Calculated properties

tetragonal PbH2GeO4 [I-42d] by DFT (r2SCAN) => electron effective mass 1.98 m₀
rhombohedral ordered Ge0.2Si0.8 [R3m], +1.5% isotropic strain within the (0001) plane by DFT (PBE) => electron effective mass 0.27 m₀
cubic ordered Sr0.5Ca0.5Hf0.5Zr0.5O3 [F-43m] by revTPSS => electron effective mass 0.49 m₀
trigonal Mo2WS4Se2 [P3m1], +1.5% axial strain in the [1-100] direction by rev-vdW-DF2 => electron effective mass 0.64 m₀
MoSSe, 2D sheet, in-plane uniaxial ε = +0.8%, ⊥ shortest lattice translation by GFN1-xTB (tight binding) => electron effective mass 0.56 m₀
rhombohedral ordered AlAs0.2Sb0.8 [R3m] by DFT (PBEsol) => electron effective mass 0.11 m₀
cubic AgRb2SbCl6 by DFT (r2SCAN) => electron effective mass 0.36 m₀
21R-SiC [R3m], +0.75% uniaxial strain along [0001] by DFT (PBEsol) => electron effective mass 0.51 m₀; vs measured: unstrained SiC (phase not stated): electron mass = 0.6 m_e